Computed values

Within r2SCAN0, LiBa7Ca8O16 in P1 is found to have a calculated band gap of 2.23 eV.
Ge2O7Tb2 in #1 was studied in HSE06 (remark: 4f levels left out), where its calculated least direct gap equals 5.70 eV and its calculated band gap with spin-orbit coupling equals 5.61 eV.
Within an optimally tuned hybrid (PBE-based, with a spin-orbit correction), chalcopyrite In0.5Al0.5As in #122 is found to have a calculated excess of the least direct gap over the band gap, by the optimally tuned hybrid of 0.00 eV.
CoLaRuSi2Sr in #115 was studied in r2SCAN (remark: the magnetic order is undecided), where its largest atomic moment equals 0.07 μB, its magnetisation equals 0.02 T, its size of the spin polarisation at Fermi level equals 15 % and its lead of parallel spins over the best other order equals 2.5 meV per magnetic atom.
The (101) surface of MnGaAl2 in I4/mmm was studied in r2SCAN, where its surface energy equals 1.19 J/m2.
Al15GeTe8S16 in Cm was studied in r2SCAN+rVV10 (remark: the magnetic order is undecided), where its largest atomic moment equals 0.18 μB, its magnetisation equals 0.01 T and its lead of parallel spins over the best other order equals 0.0 meV per magnetic atom.
The (011) surface of MoOsB2 in Imm2 was studied in PBEsol, where its surface energy equals 3.16 J/m2.
CoIr in #166 was studied in r2SCAN, where its formation energy equals 0.07 eV/atom.